Calculated properties

According to PET-OMat-S (machine-learned potential), tetragonal TiCu₄Al₃ (P4/mmm) (remark: doubtful: it relaxed to a cell whose proportions differ from the given one's by over 8%) has a formation energy of -0.20 eV per atom.